Simulation summary

elpasolite Cs2NaSmCl6 by r²SCAN+rVV10 (remark: 4f levels left out) -> energy above hull (E_hull) 0.0 meV atom⁻¹, density 3.49 g/cm^3
Ba4BiPO (space group I4mm, tetragonal) by r²SCAN+rVV10 -> energy above hull (E_hull) 2 meV atom⁻¹, cohesive energy of the solid 4.27 eV atom⁻¹, density 5.53 g/cm^3, ΔEf with SOC -1.717 eV atom⁻¹
LiScP2O7 (lithium scandium pyrophosphate) (space group P21, monoclinic) by r²SCAN -> energy above hull (E_hull) 0.0 meV atom⁻¹, cohesive energy of the solid 5.78 eV atom⁻¹, density 2.72 g/cm^3
CdZnSeS (space group R3m, rhombohedral) by r²SCAN -> energy above hull (E_hull) 86 meV atom⁻¹, cohesive energy of the solid 2.79 eV atom⁻¹, density 5.00 g/cm^3